Simulation summary

Nb3Co [Pm-3n] by r²SCAN -> ρ 8.678 g/cm³, avg. NN distance r_NN 2.602 Å, lattice parameter a 5.056 Å, ⟨d⟩ from the Nb site to its 14 NNs 2.938 Å
NiC2N2S2 [P-1] by rVV10 -> ρ 2.593 g/cm³, avg. NN distance r_NN 1.423 Å, lattice parameter a 3.669 Å, b-axis length 5.543 Å, lattice parameter c 6.077 Å, ⟨d⟩ from the Ni site to its 2 NNs 1.948 Å
In2Al2PSb2As [Pmm2] by HSE -> ρ 4.708 g/cm³, avg. NN distance r_NN 2.546 Å, lattice parameter a 4.312 Å, b-axis length 8.519 Å, lattice parameter c 6.077 Å, mean As–neighbor distance (4 nearest neighbors) 2.594 Å
Ac4Se3STe2 [Cm] by HSE -> ρ 6.765 g/cm³, avg. NN distance r_NN 3.099 Å, lattice parameter a 18.34 Å, b-axis length 5.006 Å, lattice parameter c 8.691 Å, lattice parameter β (conventional cell) 118.2 degrees
PdIn2 [P4/nmm] by r²SCAN -> ρ 8.818 g/cm³, avg. NN distance r_NN 2.713 Å, lattice parameter a 3.748 Å, lattice parameter c 9.010 Å, ⟨d⟩ from the Pd site to its 9 NNs 2.929 Å
Sc2Zn4AlGa3 [C222] by r²SCAN -> ρ 5.791 g/cm³, avg. NN distance r_NN 2.533 Å, lattice parameter a 5.554 Å, b-axis length 10.95 Å, lattice parameter c 5.542 Å, ⟨d⟩ from the Sc site to its 16 NNs 3.186 Å
Hg3CdSe2Te2 [Pmm2] by GGA-PBEsol -> ρ 7.432 g/cm³, avg. NN distance r_NN 2.701 Å, lattice parameter a 4.475 Å, b-axis length 8.944 Å, lattice parameter c 6.293 Å, ⟨d⟩ from the Cd site to its 4 NNs 2.726 Å
Te2Se [Pnnm] by r2SCAN+D3(BJ) -> ρ 5.599 g/cm³, avg. NN distance r_NN 2.776 Å, lattice parameter a 5.055 Å, b-axis length 9.855 Å, lattice parameter c 3.979 Å, shortest Te nearest-neighbor distance 2.745 Å
K2YBiTe4 [P2/m] by r²SCAN -> ρ 5.036 g/cm³, avg. NN distance r_NN 3.225 Å, lattice parameter a 7.885 Å, b-axis length 4.529 Å, lattice parameter c 8.589 Å, lattice parameter β (conventional cell) 107.6 degrees
mercury(II) fluoride [Fm-3m] by HSE -> ρ 9.154 g/cm³, avg. NN distance r_NN 2.413 Å, lattice parameter a 5.573 Å, mean Hg–neighbor distance (8 nearest neighbors) 2.413 Å [observed: a = 5.537 Å (fluorite, 298 K)]
CsNaMg2SbAs [Imm2] by r²SCAN -> ρ 3.456 g/cm³, avg. NN distance r_NN 2.997 Å, lattice parameter a 6.507 Å, b-axis length 6.563 Å, lattice parameter c 18.05 Å, mean Sb–neighbor distance (4 nearest neighbors) 2.917 Å
LaSeBr [P4/nmm] by HSE06+D3 -> ρ 6.097 g/cm³, avg. NN distance r_NN 3.011 Å, lattice parameter a 4.506 Å, lattice parameter c 7.987 Å, ⟨d⟩ from the La site to its 6 NNs 3.118 Å
SrPt3O6 [Cmmm] by r²SCAN -> ρ 10.25 g/cm³, avg. NN distance r_NN 2.054 Å, lattice parameter a 7.352 Å, b-axis length 10.40 Å, lattice parameter c 3.256 Å, ⟨d⟩ from the Sr site to its 8 NNs 2.506 Å
ZnPbF6 [R-3] by r²SCAN -> ρ 5.805 g/cm³, avg. NN distance r_NN 2.022 Å, lattice parameter a 5.172 Å, lattice parameter c 14.32 Å, ⟨d⟩ from the Zn site to its 6 NNs 2.013 Å [observed: a = 5.21, c = 14.15 Å (LiSbF6 type, 298 K)]
TaTiMoS6 [P3m1] by r2SCAN+D3(BJ) -> ρ 5.104 g/cm³, avg. NN distance r_NN 2.431 Å, lattice parameter a 3.272 Å, lattice parameter c 18.14 Å, ⟨d⟩ from the Ta site to its 6 NNs 2.454 Å
CdZn3O4 [P-4m2] by r²SCAN -> ρ 6.047 g/cm³, avg. NN distance r_NN 2.003 Å, lattice parameter a 3.290 Å, lattice parameter c 9.454 Å, ⟨d⟩ from the O site to its 4 NNs 2.029 Å
SnPbSi [P-3m1] by r²SCAN -> ρ 6.178 g/cm³, avg. NN distance r_NN 2.704 Å, lattice parameter a 4.431 Å, lattice parameter c 11.19 Å, ⟨d⟩ from the Pb site to its 4 NNs 2.798 Å
ZrVW2 [P4/mmm] by r²SCAN -> ρ 12.75 g/cm³, avg. NN distance r_NN 2.730 Å, lattice parameter a 3.153 Å, lattice parameter c 6.678 Å, ⟨d⟩ from the Zr site to its 8 NNs 2.911 Å
Sr2PtAu [P4/mmm] by r²SCAN -> ρ 9.017 g/cm³, avg. NN distance r_NN 3.209 Å, lattice parameter a 3.735 Å, lattice parameter c 7.488 Å, ⟨d⟩ from the Sr site to its 14 NNs 3.453 Å
lead aluminate [P6322] by HSE -> ρ 5.438 g/cm³, avg. NN distance r_NN 1.889 Å, lattice parameter a 5.122 Å, lattice parameter c 8.742 Å, ⟨d⟩ from the Pb site to its 9 NNs 2.851 Å [observed: PbAl2O4 (P21): density = 5640 kg/m³]
Zr3NbSi2C2 [P3m1] by r²SCAN -> ρ 5.955 g/cm³, avg. NN distance r_NN 2.402 Å, lattice parameter a 3.290 Å, lattice parameter c 13.29 Å, ⟨d⟩ from the Si site to its 12 NNs 3.042 Å
V3Fe [Pm-3n], -1.5% biaxial strain in the (001) plane by r²SCAN -> ρ 7.200 g/cm³, avg. NN distance r_NN 2.354 Å, shortest V–neighbor distance in the first coordination shell 2.273 Å, maximum first-shell V–neighbour separation r_max 2.830 Å, ε_zz (z normal to the (001) plane) 0.942 %
WRhCu4 [F-43m] by r²SCAN -> ρ 12.20 g/cm³, avg. NN distance r_NN 2.487 Å, lattice parameter a 6.653 Å, ⟨d⟩ from the W site to its 16 NNs 2.789 Å
Mg2AsPS6 [R3] by rVV10 -> ρ 2.666 g/cm³, avg. NN distance r_NN 2.229 Å, lattice parameter a 6.194 Å, lattice parameter c 19.51 Å, ⟨d⟩ from the Mg site to its 6 NNs 2.652 Å